formula  space group  case  theory  remark  result
F/Cu(110) (fcc Cu) at 8.3 F atoms/nm² after random deposition and annealing  -  arithmetic mean, n = 2 samples, simulation cell 108 Å² in area  r2SCAN + Boltzmann transport  this method missed its lab check  non-specularity 1 − p of electron scattering (0 if specular) 0.365; direction-averaged (ρ − ρ_bulk)·d per surface of a thick film 4.80 μΩ cm nm; thickness-normalized surface resistivity contribution, Δρ·t per surface, thick film, [1-10] current direction 4.96 μΩ cm nm; thickness-normalized surface resistivity contribution, Δρ·t per surface, thick film, [001] current direction 4.65 μΩ cm nm
ligand-exchange reaction SiH3N(CH3)2(g) + Al(CH3)3(g) → SiH2(CH3)(N(CH3)2)(g) + AlH(CH3)2(g)  -  -  ωB97M-V//ωB97X-D3(BJ)  not checked against measurements  ΔH‡(298 K) relative to separated reactants on the singlet surface 52.6 kJ mol⁻¹
the reaction star-C4* → CCC* + C* on Ru(10-15)  -  star-C4: three bare carbon atoms around a fourth  rev-vdW-DF2  not checked against measurements  reaction energy with each species adsorbed separately -1.14 eV
bare Si(100), with buckled dimers (p(2×2))  -  surface Si atom (bonded to 3 Si; 0.7 Å below the surface's top heavy atom; one of 4 alike)  r2SCAN+rVV10  -  d_min(Si–Si) 2.33 Å; largest bonded Si–Si distance 2.34 Å
L12 LaPb3  Pm-3m  r2SCAN structure  LAK  -  resistivity–mean free path product, constant-λ approximation 10.6 ×10⁻¹⁶ Ω m²
β-Ga2O3  C2/m  Ta on Ga's site, charge +2, on the Ga site with 6 O at 1.94 to 2.07 Å, atom: O with 2 Ga at 1.90 to 2.07 Å and 1 Ta at 1.92 Å, 1.9 Å from the defect  HSE06 ΔSCF on r2SCAN geometries  such values missed their lab check  O 1s binding energy shift with respect to the corresponding site in the pristine bulk 1.56 eV; O 1s XPS chemical shift vs. the mean of all oxygen sites in the defect-free crystal 1.33 eV
amorphous Si3N4 with 4.3 NH2 and 4.3 NH per nm²  -  (benzene)(1,3-cyclohexadiene)ruthenium adsorbed on a full inhibitor layer of acetic acid (bound by AcOH + NH2* → C2H3O2* + NH3; 4.3 per nm²), less one molecule per cell,, 1.16 nm² cell  optB88-vdW//r2SCAN+rVV10  not checked against measurements; one patch of a glass that a learned potential made; the slab has a lower form  energy change on adsorption of the intact molecule (negative if bound) -1.04 eV
the reaction Ti(N(CH3)2)2* → Ti(CH3NCH2)(N(CH3)2)* + H* on Si-terminated C54-TiSi2(111)  -  -  harmonic transition-state theory on RPBE//rev-vdW-DF2  the barrier may be too low, as DFT didn't follow the whole path  log10(k_f/s⁻¹) at 200 °C 2.8; log10(k_f/s⁻¹) at 300 °C 4.5; log10(k_f/s⁻¹) at 400 °C 5.7; lg(k_rev/s⁻¹) at 300 °C, site-normalised, unit coverages 8.3
Rh single atom on pristine 1T-phase HfSe2 monolayer, free-standing  -  -  HSE06+rVV10 on r2SCAN+rVV10 geometries  not checked against measurements; may not be converged  trans-sheet penetration energy barrier measured from the as-landed position 1.63 eV
the gas-phase reaction ZnMe(NHEt) → ZnMe + NHEt  -  -  CCSD(T)//PBE0-D3(BJ)  not checked against measurements  bond dissociation enthalpy at 298 K 338.6 kJ mol⁻¹
amorphous SiO2 with 4.1 OH per nm²  -  band of the O-H stretch of hydrogen-bonded OH bonded to Si (the 3rd highest in wavenumber of 3 such; one mode per cell) at the reacting site before the step O-H* + HfCl4 → O-HfCl3* + HCl, 1.5 nm² cell  PBEsol  not checked against measurements; one small patch, and a learned potential made the glass  per-cell infrared absorption intensity for light polarized normal to the surface 22 km/mol
Na + Xe system (two neutral atoms in free space)  -  lowest unrestricted SCF solution located  scalar-relativistic r2SCAN  -  ⟨S²⟩ value at R = 1.2 Å 0.75; ⟨S²⟩ value at R = 1.3 Å 0.75; ⟨S²⟩ value at R = 1.4 Å 0.75; ⟨S²⟩ value at R = 1.5 Å 0.75; ⟨S²⟩ value at R = 1.6 Å 0.75; ⟨S²⟩ value at R = 1.8 Å 0.75
amorphous InGaZnO4  -  O atom (bonded to 1 In, 1 Ga and 2 Zn at 1.91 to 2.26 Å), defect-free, quenched sample 2  r2SCAN with semicore states  such values missed their lab check; a learned potential made the glass  electric quadrupole coupling constant C_Q of the O-17 nucleus -2.41 MHz
O interstitial in amorphous Ga-Zn-O (Ga:Zn = 2:1)  -  peroxide dumbbell when relaxed at charge 0, O–Ga 1.94/1.96 Å at one end, O–Ga 1.89 Å and O–Zn 2.33 Å at the other  DD-PBE0  a learned potential made the glass; not checked against measurements, and a related check on crystals missed; a single hole may be bound too weakly; one site in one model  defect correlation energy U_eff -0.03 eV
cubic ZrTi2H4  Fd-3m, No. 227  r2SCAN-relaxed structure  r2SCAN + spin-orbit coupling  its Fermi surface is small, so slight doping could change this greatly  ballistic conductance per unit area across the (001) plane 0.0284 ×10¹⁵ S/m²; ballistic conductance per unit area across the (110) plane 0.0291 ×10¹⁵ S/m²; ballistic conductance per unit area across the (111) plane 0.0288 ×10¹⁵ S/m²
amorphous phase of In-Ga-Zn-O with 1:3:6 cation stoichiometry  -  Ga atom (bonded to 5 O; 3.40 Å from the defect) at interstitial H (charge -1; as H on metal; nearest metals Zn at 1.6 Å, Ga at 2.4 Å, Zn at 2.8 Å, Zn at 2.9 Å and Zn at 3.0 Å)  LAK on r2SCAN geometries  such values missed their lab check; a learned potential made the glass; usually not the lowest form at this charge  ⁷¹Ga quadrupole coupling C_Q (eQV_zz/h) 18.8 MHz
Si adatom on the C40-type TaSi2(10-10) surface terminated by Si atoms  -  lowest-energy displacement pattern found for the top atoms in the termination's own unit cell  RPBE + transition-state theory with r2SCAN vibrations  the same calculation in r2SCAN missed its lab check on pure metals' adatoms; its lowest form is Si vacancy plus 2 × Si adatom; a lower path may exist; this form of the face wouldn't be stable in equilibrium  log₁₀(D_∥ / cm² s⁻¹) of the defect at 300 °C, parallel to [010] -11.9
+2 charge state of a peroxide created by self-trapping of holes in a-Ga-Zn-O (Ga-to-Zn ratio of 1 to 1)  -  on atoms no more than a few Å from an O site at the VB top that originally had one Ga–O bond of 1.81 Å and Zn–O bonds of 1.88 and 1.96 Å  HSE06  a learned potential made the glass; not checked against measurements, and a related check on crystals missed; one site in one model; includes a lasting rearrangement of the glass  (0/+2) defect level below the bottom of the conduction band 2.30 eV; (0/+2) defect level above the top of the valence band 0.86 eV
c-boron nitride  -  vacancy-mediated indium diffusion on the boron sublattice, path: the lowest for long-range travel, charge -3  r²SCAN  a rival form or path lies close; not checked against measurements  minimum eigenvalue of ΔP_ij = P_ij(saddle) − ⟨P_ij(ground state)⟩, averaged over orientations, P being the elastic dipole tensor (positive for expansion) -11.9 eV; intermediate principal value of the saddle-point elastic dipole tensor relative to the orientation-averaged ground state (positive = expansive) -2.7 eV; largest principal value of the saddle-point elastic dipole tensor relative to the orientationally averaged ground-state dipole tensor (positive for lattice expansion) 17.5 eV
zinc blende AlN with Be on 12.5% of the cation sites and compensating vacancies on 4.17% of the N sites  -  stress-free, one quasi-random Al42Be6N46 cell  HSE06 on r2SCAN+rVV10 geometries  not checked against measurements  valence band offset relative to the wurtzite phase (anion-aligned) -0.11 eV; shift of the conduction band minimum from its wurtzite-phase value, referenced to the anions -0.42 eV
gas-phase dissociative electron attachment e⁻ + Fe(allyl) → Fe⁻ + allyl  -  -  B2GP-PLYP-D3(BJ)//ωB97X-D3(BJ)  not checked against measurements; a ground state's spin is unsure  thermochemical reaction threshold ΔE(0 K) 1.05 eV
wurtzite-type AlN with ytterbium substituted on 4.17% of the cation sites  -  zero external stress, single Al46Yb2N48 SQS cell, concerted ferroelectric switching via layered hexagonal geometry  HSE06 on r2SCAN+rVV10 geometries  not checked against measurements  transition-state energy for polarization switching, relative to the initial polar state 217.5 meV per formula unit
rutile TiO2  P42/mnm  interstitial H next to interstitial H, charge +1, spin 1/2, about C1 symmetry, nucleus: O with 3 Ti at 1.87 to 2.03 Å, 2.03 Å from the atom with the most spin  HSE06  this charge is never the stable one  isotropic ¹⁷O hyperfine constant A_iso 6.12 MHz; b(¹⁷O) in A∥ = a + 2b -2.83 MHz; integrated spin magnetization in the atom's Voronoi volume 0.015 electrons; N_s↑ − N_s↓ in the atom's PAW sphere -0.001 electrons; N_p↑ − N_p↓ in the atom's PAW sphere -0.008 electrons
aluminum antimonide (AlSb)  -  nickel in an interstitial position, charge q = 0, n_def = 1×10²⁰ cm⁻³  r2SCAN + T-matrix and Boltzmann transport  this method missed its lab check  lattice thermal conductivity κ_L at 300 K for a boundary mean free path of 20 nm 4.50 W/mK; lattice thermal conductivity κ_L at 300 K for a boundary mean free path of 100 nm 9.32 W/mK; lattice thermal conductivity κ_L at 300 K for a boundary mean free path of 1000 nm 17.7 W/mK
amorphous In-Ga-Zn oxide (In:Ga:Zn = 3:1:1)  -  In atom (neighbours O at 2.06, 2.08, 2.14, 2.18 and 2.28 Å; nearest metal In at 3.22 Å; 2.65 Å from the defect) at interstitial H (charge +1; as a hydroxyl; nearest metals Ga at 2.5 Å, Zn at 2.6 Å, In at 2.7 Å, In at 2.9 Å and In at 3.1 Å)  r2SCAN ΔSCF  not checked against measurements; a learned potential made the glass; without the cell's charged background, about 0.2 eV higher per unit of positive charge  In 3d binding energy relative to the average for indium in the defect-free film 0.44 eV
*AlH2(CH3) → *AlH2 + *CH3 on the Al-terminated (100) facet of RuAl  -  -  optB88-vdW//rev-vdW-DF2  this method puts whole depositions too far uphill  reaction energy with each species adsorbed separately 0.43 eV
CuAu-ordered GaAlAs2  P-4m2  Mn on Ga's site, an ordered alloy  HSE06  may be too deep; less sure for a partly filled d or f shell; this method missed its lab check  (-1/0) defect level above the top of the valence band 0.28 eV; (-1/0) defect level below the bottom of the conduction band 1.56 eV
monoclinic HfO2(-111) hydroxylated to 2.3 bridged and 2.3 terminal OH groups/nm²  -  W atom (bonded to 6 F, and to 2 O of the surface) of intact adsorbed WF6, adsorbed at an areal density of 0.76/nm²  HSE06 ΔSCF on r2SCAN+rVV10 geometries  its lab check passed, but had no case like this; its calibration, in a metal, may not carry over; less sure, as electrons probably drifted into a level that the hole pulls down; functionals disagree widely; less sure for a transition metal in a compound  W 4f7/2 core-electron binding energy (CEBE) from the adsorbate-free substrate's vacuum level on a scale anchored to one measured line 43.24 eV
non-crystalline In-Zn oxide of metal composition In:Zn = 1:1  -  Zn atom (bonded to 4 O at 1.93 to 1.98 Å) (the lower in coupling of 2 such), pristine, quenched model 3  HSE06 on r2SCAN geometries  such values missed their lab check; a learned potential made the glass  C_Q(⁶⁷Zn) 19.4 MHz
single Mo adatom at an Sn-substituted close-packed step of Mo(110), with every second edge atom replaced by Sn  -  -  r2SCAN+rVV10  the adatom is metastable, as it's lower once it enters or rearranges the surface; the slab's magnetism may be an artefact; the added element's arrangement is assumed  closest Mo contact distance at the base of the step 2.36 Å; Bader partial charge at the base of the step -0.06 e; absolute Hirshfeld spin magnetic moment at the base of the step 0.01 Bohr magnetons
alpha-alumina  -  carbon–hydrogen complex (C_O–H_i), charge +3, atom: C with 1 H at 1.06 Å, 2 O at 1.47 to 1.51 Å and 2 Al at 2.14 to 2.25 Å, part of the defect  r2SCAN ΔSCF  such values missed their lab check; less sure, as charge may have moved towards the hole  ΔE_B(C 1s) relative to C_Al (q = +1) -3.27 eV; final-state contribution to the C 1s core-level shift relative to C on the Al site in charge state +1 -0.30 eV
thermal ALD of MoSi2 on Si-terminated hexagonal MoSi2(10-11) from MoO2Cl2, then SiH4, then H2  -  doses: 10 Pa for 2 s then 100 Pa for 10 s then 100 Pa for 10 s, with 5 s purges  a mean-field microkinetic model on RPBE//rev-vdW-DF2 (worse than guessing on published processes)  this model missed its lab check; some by-products' volatility is assumed; saturation is unsure, as dense layers rebuild the surface; no growth of MoSi2, with solid SiO2 favoured; that may be false, as this functional puts deposition too far uphill; not yet steady  net growth per cycle of molybdenum at a deposition temperature of 200 °C 0.00 atoms/nm²; net growth per cycle of silicon at a deposition temperature of 200 °C 0.0061 atoms/nm²; net growth per cycle of molybdenum at a deposition temperature of 300 °C 0.0060 atoms/nm²; net growth per cycle of silicon at a deposition temperature of 300 °C 0.012 atoms/nm²; net growth per cycle of molybdenum at a deposition temperature of 400 °C 0.038 atoms/nm²; net growth per cycle of silicon at a deposition temperature of 400 °C 0.076 atoms/nm²